Calculated properties

| Compound | Space group | Case | Functional | Remark | Result |
|---|---|---|---|---|---|
| titanium disilicide (TiSi2) | Cmcm | isolated [001] nanowire with a diameter of 1.23 nm, made, longitudinal transport at 300 K, one 30-atom Ti10Si20 unit per period | DFT (r2SCAN) | not checked against measurements; very sensitive to the Fermi level | G_ball (ΔEF = -0.2 eV) 3.89 G₀; G_ball (ΔEF = -0.1 eV) 4.20 G₀; G_ball (ΔEF = +0.1 eV) 6.64 G₀; G_ball (ΔEF = +0.2 eV) 5.87 G₀ |
| bare Co(0001) | - | ordered monolayer of the carboxylic acid C13H10O2 (R-COOH → RCOO* + ½ H2, R = biphenyl-4-yl), 3.81 molecules per nm², 2 per cell | optB88-vdW on rev-vdW-DF2 geometries | not checked against measurements | reaction energy per molecule relative to the uncoated surface and gas-phase molecules (negative = favorable) -2.04 eV |
| product complex of the gas-phase protolysis Hf(N(CH3)2)4 + (CH3)3CNH2 → Hf((CH3)3CNH)(N(CH3)2)3 + HN(CH3)2 | - | calculated as a singlet | PBE0-D3(BJ)//ωB97X-D3(BJ) | not checked against measurements | ΔH(298 K) relative to separated reactants -58.9 kJ mol⁻¹ |
| monoclinic hafnium dioxide | P21/c | niobium–calcium defect pair (Nb_Hf–Ca_Hf), 0 charge state, S = 1/2, symmetry close to C1 | hybrid DFT (HSE06) | this charge is never the stable one | total calcium spin population 0.00 electrons; total hafnium spin population -0.03 electrons; total niobium spin population 0.00 electrons; total oxygen spin population 1.03 electrons |
| 2H-phase WS2 (P63/mmc) with 4.17% Os-for-W substitution (dopant concentration 7.7×10²⁰ cm⁻³) | - | bulk layered material, dopants in the neutral charge state, periodically repeated, pristine-host r2SCAN+rVV10 cell, C2v (mm2) point symmetry at the dopant site, without SOC | HSE06 on r2SCAN+rVV10 geometries | not checked against measurements; the valence band edge is ill-defined | center of gravity of the osmium d level in the conduction band referenced to the valence band maximum 2.00 eV; minimum energy E_min of the Os d-derived band in the CB (vs. VBM) 1.98 eV; upper edge of the Os d level in the conduction band relative to the VBM 2.03 eV; electron occupancy of the resonant Os d level in the CB 0.0 %; fraction of the conduction-band Os d level localized on Os 30 % |
| clean NiAl(110) surface | - | ordered monolayer of the alkyne C6H10 (R-C≡CH → RCC* + ½ H2, R = butyl) | optB88-vdW on rev-vdW-DF2 geometries | not checked against measurements; a small difference, which magnifies errors | reaction energy ΔEr per molecule inserted into the monolayer (from 3.46 to 4.33 molecules/nm², negative if downhill) -2.0 eV |
| aluminium nitride (AlN) | - | titanium–beryllium defect pair (Ti_Al–Be_Al), lowest-energy configuration for each charge state | hybrid DFT (HSE06) | not checked against measurements | ΔEf (q = -1, EF = E_VBM) at a hydrostatic volume change ΔV/V0 = -1.5% 5 meV; ΔEf (q = -1, EF = E_VBM) at a hydrostatic volume change ΔV/V0 = +1.5% -10 meV; ΔE_form (-2% biaxial strain, (001) plane, q = -1, EF at VBM) 302 meV; ΔE_form (+2% biaxial strain, (001) plane, q = -1, EF at VBM) -367 meV; ΔE_form (-1% strain, uniaxial stress ∥ [100], q = -1, EF at VBM, most stable orientation) 50 meV; ΔE_form (+1% strain, uniaxial stress ∥ [100], q = -1, EF at VBM, most stable orientation) -72 meV |
| tantalum metal (Ta) | Im-3m | substitutional Os (Ta site) at the 1/2⟨111⟩ dislocation of edge character, b = 1/2⟨111⟩, line direction ⟨112⟩, slip plane (110), defect spacing of 8.0 Å along the line | DFT (PBEsol) | - | distance between Os and its closest neighboring atom at the core 2.52 Å; net charge of Os at the dislocation core from Löwdin population analysis 0.25 e; distance r from the core center, most stable site 1.9 Å; excess Voronoi volume of its most stable site in the clean dislocation core -3.3 % |
| rhodium aluminide (RhAl) | Pm-3m | vacancy-mediated migration of indium, on the Rh sublattice, in a pair with one Rh vacancy | RPBE on r2SCAN geometries | not checked against measurements; an upper bound; activation energies built on it missed their lab check | Em (3D) 3.06 eV; peak energy of the highest impurity–vacancy exchange step, measured from the most strongly bound impurity–vacancy pair 0.92 eV |
| beta-gallia | C2/m | tungsten dopant on a gallium site (W_Ga), charge +1, spin 1, on the Ga site with 6 O at a mean 2.00 Å, about C1 symmetry, nucleus: W with 6 O at 1.95 to 2.11 Å, part of the defect and with the most spin | hybrid DFT (HSE06) | transition-metal guests' couplings missed their lab check; the orbital term is left out, and may be large; the isotropic part lacks core polarization; in a test radical the isotropic part was over 25% off the all-electron value | anisotropic ¹⁸³W hyperfine coupling constant b (A∥ = a + 2b) 17.0 MHz |
| silicon dangling bond back-bonded to one oxygen and two germanium atoms near the interface of HfO2/SiO2 on Si0.75Ge0.25(001) biaxially strained to match silicon | - | 0.4 Å into the Si0.75Ge0.25 from interface 4, the lower (001) face of Si0.75Ge0.25 against SiO2, total charge 0, reaction: Si-H + H2S → Si-SH + H2 | HISS | one path at one site in one model; more than one step, with one saddle converged; the products have a lower arrangement; not checked against measurements | backward barrier 1.18 eV |
| reaction Cu(hfac)(cod)* → Cu(hfac)* + cod* on Al-terminated θ-CuAl2(001) precovered with 15.9 Al per nm² | - | 1.83 nm² cell, cod: 1,5-cyclooctadiene, hfac: hexafluoroacetylacetonate | RPBE//rev-vdW-DF2 | the saddle has no imaginary mode on a rigid slab; the surface itself rearranges; it binds differently on the clean surface | change in transition-state energy from the clean surface, with both energies relative to the gas -0.03 eV |